First-principles data

Task: estimate the r²SCAN result for ordered AlP<sub>0.6</sub>As<sub>0.4</sub> (No. 119).
Answer: volumetric mass density 2.924 g/cm³, mean nearest-neighbour (NN) spacing 2.396 Å, a-axis lattice constant 3.931 Å, unit-cell edge length c 27.76 Å and avg. NN distance at the Al site (4 neighbors) 2.407 Å

Q: What does r2SCAN+D3(BJ) give for AuH<sub>4</sub>WNS<sub>4</sub> (No. 82) (at the lattice parameters of AgH<sub>4</sub>WNS<sub>4</sub>) (remark: without LO-TO splitting)?
A: The highest Γ-point phonon frequency is 3375 cm⁻¹.

Task: estimate the SevenNet-0 (machine-learned potential) result for Al<sub>3</sub>InN<sub>3</sub>Sb (No. 6) (remark: doubtful: it relaxed to a cell whose proportions differ from the given one's by over 8%; without LO-TO splitting).
Answer: highest Γ-point phonon frequency 705 cm⁻¹

Task: estimate the r2SCAN-L result for PtRu<sub>2</sub>Ta (No. 119).
Answer: formation energy -0.36 eV/atom